{"formula": "cubic Be₅Pd", "sg": "F4̄3m, no. 216", "case": "+1% (110) biaxial strain", "xc": "LDA", "average DOS within approximately ±0.2 eV of the Fermi level [states/eV per atom]": 0.150}
{"formula": "rhombohedral Ca₂C", "sg": "R3̄m, no. 166", "case": "at the lattice parameters of Ca₂N", "xc": "PBE+D3", "average DOS within approximately ±0.2 eV of the Fermi level [states/eV per atom]": 1.395, "average electron speed at the Fermi level [10⁵ m/s]": 1.538}
{"formula": "Sr2NbAuO6", "sg": "Fm-3m", "xc": "PBE", "average DOS within approximately ±0.2 eV of the Fermi level [states/eV per atom]": 0.269}
{"formula": "cubic VZn₃", "sg": "Pm3̄m, no. 221", "xc": "PBEsol", "average DOS within approximately ±0.2 eV of the Fermi level [states/eV per atom]": 0.471, "average electron speed at the Fermi level [10⁵ m/s]": 3.742}
{"formula": "tetragonal CoNiAl₂", "sg": "P4/mmm, no. 123", "case": "-3.6% (110) biaxial strain", "xc": "LAK", "average DOS within approximately ±0.2 eV of the Fermi level [states/eV per atom]": 0.252, "average electron speed at the Fermi level [10⁵ m/s]": 7.150, "spin polarisation near the Fermi level [%]": 23.37, "maximum atom-resolved spin moment [μB]": 1.166}
{"formula": "tetragonal GeGaInSe₄", "sg": "I4̄m2, no. 119", "xc": "PBE", "average DOS within approximately ±0.2 eV of the Fermi level [states/eV per atom]": 0.279}
{"formula": "TaNbS₂Se₂", "case": "two-dimensional crystal, uniaxially strained by -2% along a shortest lattice vector", "xc": "PBEsol", "average DOS within approximately ±0.2 eV of the Fermi level [states/eV per atom]": 0.521, "energy relative to the unstrained structure [meV per atom]": 4.177, "uniaxial stress (tension positive) [N/m]": -1.963}
{"formula": "Hf2S", "sg": "P63/mmc", "xc": "PBEsol", "remark": "doubtful: the average over energy may be far from the value at the Fermi level itself, and can even change the other way", "average DOS within approximately ±0.2 eV of the Fermi level [states/eV per atom]": 0.409}
{"formula": "hexagonal LaPd₅", "sg": "P6/mmm, no. 191", "xc": "r2SCAN", "average DOS within approximately ±0.2 eV of the Fermi level [states/eV per atom]": 0.800}
{"formula": "tetragonal Ni₄AgZn₅", "sg": "P4/mmm, no. 123", "case": "+1.5% uniaxial strain parallel to [110]", "xc": "r2SCAN", "average DOS within approximately ±0.2 eV of the Fermi level [states/eV per atom]": 0.359, "energy relative to the unstrained structure [meV per atom]": 0.804, "longitudinal stress in uniaxial tension (+) or compression (−) [GPa]": 2.014}
{"formula": "HfSnSe₂Te₂", "case": "two-dimensional crystal", "xc": "PBEsol", "average DOS within approximately ±0.2 eV of the Fermi level [states/eV per atom]": 0.273}
{"formula": "tetragonal Fe₃Co₃Ga₂C", "sg": "P4mm, no. 99", "case": "(001)-plane biaxial strain: +1%, cell clamped out of plane", "xc": "PBEsol", "average DOS within approximately ±0.2 eV of the Fermi level [states/eV per atom]": 0.695, "spin polarisation near the Fermi level [%]": -58.30, "maximum atom-resolved spin moment [μB]": 2.508}
{"formula": "cubic Fe", "sg": "Fm3̄m, no. 225", "xc": "AM05", "remark": "doubtful", "average DOS within approximately ±0.2 eV of the Fermi level [states/eV per atom]": 1.577, "average electron speed at the Fermi level [10⁵ m/s]": 3.812}
{"formula": "tetragonal Ba₂Zr₂N₃F₃", "sg": "P4mm, no. 99", "case": "-0.5% (001) biaxial strain", "xc": "PBE", "remark": "doubtful: the k-mesh, or the interpolation on it, may be too coarse", "average DOS within approximately ±0.2 eV of the Fermi level [states/eV per atom]": 0.136}
{"formula": "Fe2SeTe", "sg": "P-3m1", "xc": "SCAN", "remark": "doubtful", "average DOS within approximately ±0.2 eV of the Fermi level [states/eV per atom]": 0.882}
{"formula": "rhombohedral Cs₂WBr₃I₃", "sg": "R3m, no. 160", "xc": "PBE", "average DOS within approximately ±0.2 eV of the Fermi level [states/eV per atom]": 1.163}